formula, system, functional, remark, result
the gas-phase reaction MoCl5 + cyclo[OSiH2OSiH2OSiH2] → Mo(OSiH2OSiH2OSiH2Cl)Cl4, second reactant: a molecular model of a siloxane ring of three Si; surface modeled: silica, transition-state theory with Eckart tunneling on ωB97M-V//ωB97X-D3(BJ), not checked against measurements, log₁₀[k_∞(100 °C)/(cm³ molec⁻¹ s⁻¹)] -22.7; log₁₀[k_∞(200 °C)/(cm³ molec⁻¹ s⁻¹)] -21.2; log₁₀[k_∞(300 °C)/(cm³ molec⁻¹ s⁻¹)] -20.1; log₁₀[k_∞(400 °C)/(cm³ molec⁻¹ s⁻¹)] -19.4
the gas-phase reaction Hf(CH3O)(MeCp)2(CH3) + B(OH)(OSiH3)2 → Hf(OB(OSiH3)2)(CH3O)(MeCp)(CH3) + MeCpH, second reactant: a molecular model of boron's hydroxyl; surface modeled: silica; MeCpH: 1-methylcyclopentadiene, transition-state theory with Eckart tunneling on PBE0-D3(BJ)//ωB97X-D3(BJ), "not checked against measurements; part of the path wasn't followed, so the barrier may be higher", log₁₀[k_∞(100 °C)/(cm³ molec⁻¹ s⁻¹)] -24.9; log₁₀[k_∞(200 °C)/(cm³ molec⁻¹ s⁻¹)] -23.3; log₁₀[k_∞(300 °C)/(cm³ molec⁻¹ s⁻¹)] -22.2; log₁₀[k_∞(400 °C)/(cm³ molec⁻¹ s⁻¹)] -21.3
gas-phase reaction Ru(cymene) + Si(OH)4 → RuH(OSi(OH)3)(cymene), "second reactant: a molecular model of a silanol, in a model with no Si-H; surface modeled: silica; cymene: p-cymene", transition-state theory with Eckart tunneling on ωB97M-V//ωB97X-D3(BJ) (ωB97X-V for some structures), "not checked against measurements; another of the model's groups binds in the highest saddle, which may lie too low; needs a change of spin, so may be far slower; overstated, as the saddle lies below the reactants", singlet-channel log₁₀[k_∞(100 °C)/(cm³ molecule⁻¹ s⁻¹)] -13.0; singlet-channel log₁₀[k_∞(200 °C)/(cm³ molecule⁻¹ s⁻¹)] -13.9; singlet-channel log₁₀[k_∞(300 °C)/(cm³ molecule⁻¹ s⁻¹)] -14.5; singlet-channel log₁₀[k_∞(400 °C)/(cm³ molecule⁻¹ s⁻¹)] -14.9
gas-phase ligand exchange MoH2Cp2 + AlI3 → MoHCp2I + AlHI2, -, transition-state theory with Eckart tunneling on ωB97M-V//ωB97X-D3(BJ), not checked against measurements; the pair may be trapped as a complex, log₁₀[k_∞(100 °C)/(cm³ molec⁻¹ s⁻¹)] -18.8; log₁₀[k_∞(200 °C)/(cm³ molec⁻¹ s⁻¹)] -18.2; log₁₀[k_∞(300 °C)/(cm³ molec⁻¹ s⁻¹)] -17.9; log₁₀[k_∞(400 °C)/(cm³ molec⁻¹ s⁻¹)] -17.6
the gas-phase oxidative addition MoCp2 + CH4 → MoH(CH3)Cp2, -, transition-state theory with Eckart tunneling on ωB97M-V//ωB97X-D3(BJ), "this method missed its lab check on rates; needs a change of spin, so may be far slower; may be far slower at low pressure", singlet-channel log₁₀[k_∞(100 °C)/(cm³ molecule⁻¹ s⁻¹)] -23.8; singlet-channel log₁₀[k_∞(200 °C)/(cm³ molecule⁻¹ s⁻¹)] -21.8; singlet-channel log₁₀[k_∞(300 °C)/(cm³ molecule⁻¹ s⁻¹)] -20.4; singlet-channel log₁₀[k_∞(400 °C)/(cm³ molecule⁻¹ s⁻¹)] -19.3
gas-phase reaction Ru(cymene) + Si(OH)(NH2)3 → RuH(OSi(NH2)3)(cymene), second reactant: a molecular model of a silanol on nitride; surface modeled: silicon nitride; cymene: p-cymene, transition-state theory with Eckart tunneling on PBE0-D3(BJ)//ωB97X-D3(BJ) (ωB97X-V for some structures), "not checked against measurements; another of the model's groups binds in the highest saddle, which may lie too low; needs a change of spin, so may be far slower; overstated, as the saddle lies below the reactants", singlet-channel log₁₀[k_∞(100 °C)/(cm³ molecule⁻¹ s⁻¹)] -9.6; singlet-channel log₁₀[k_∞(200 °C)/(cm³ molecule⁻¹ s⁻¹)] -9.6; singlet-channel log₁₀[k_∞(300 °C)/(cm³ molecule⁻¹ s⁻¹)] -10.5; singlet-channel log₁₀[k_∞(400 °C)/(cm³ molecule⁻¹ s⁻¹)] -11.6
gas-phase ligand-exchange reaction TaBr5 + SiH2Cl2 → TaBr4Cl + SiH2BrCl, -, transition-state theory with Eckart tunneling on ωB97M-V//ωB97X-D3(BJ), not checked against measurements, log₁₀[k_∞(100 °C)/(cm³ molec⁻¹ s⁻¹)] -24.5; log₁₀[k_∞(200 °C)/(cm³ molec⁻¹ s⁻¹)] -22.5; log₁₀[k_∞(300 °C)/(cm³ molec⁻¹ s⁻¹)] -21.2; log₁₀[k_∞(400 °C)/(cm³ molec⁻¹ s⁻¹)] -20.3
formation of CH3SiH2SiCl(CH3)CH3 from SiCl(CH3)3 and SiH2 via gas-phase insertion, -, transition-state theory with Eckart tunneling on r2SCAN-D4//ωB97X-D3(BJ), the same calculation in ωB97M-V missed its lab check on rates; may be far slower at low pressure, log₁₀[k_∞(100 °C)/(cm³ molec⁻¹ s⁻¹)] -15.3; log₁₀[k_∞(200 °C)/(cm³ molec⁻¹ s⁻¹)] -15.1; log₁₀[k_∞(300 °C)/(cm³ molec⁻¹ s⁻¹)] -14.9; log₁₀[k_∞(400 °C)/(cm³ molec⁻¹ s⁻¹)] -14.7